Cd4SSe3 (Pmmm), on the lattice of Sn4SSe3 / r2SCAN / min. optical phonon freq. at Γ (imag. as negative): -111.7 1/cm
ordered CoNiAs₀.₂₅P₀.₇₅ (I4mm), at 5 GPa / PET-OMAD-S (machine-learned potential) (remark: without LO-TO splitting) / ω_max(Γ): 495 1/cm
TaNb₂Mn (Immm) / LDA / DOS within ~0.2 eV of EF: 0.626 states/eV per atom / mean carrier speed at the Fermi energy: 5.260 10⁵ m/s
SbGa₃Se₄S₂ (Cm) / PBEsol / conduction-band effective mass: 0.63 m₀
Mg₄GeS₅ (I4) / LDA / formation energy from the elements: -1.33 eV per atom
MgGaPd₂ (Fm3̄m) / BEEF-vdW / volume: 15.7 Å^3/atom
Sc₅GaN₆ (P2/m) / r2SCAN / hole conductivity effective mass (directional harmonic mean): 0.407 m₀ / isotropic shear modulus μ (Hill approximation): 145.7 GPa / Hill-averaged Young's modulus: 355.8 GPa / Poisson's ratio (Voigt–Reuss–Hill average): 0.221 / longitudinal wave speed cL in a polycrystal: 9.314 km/s
FrInTe₂ (P6₃/mmc) / PET-MAD-S 1.6 (machine-learned potential) / bulk modulus K: 29 GPa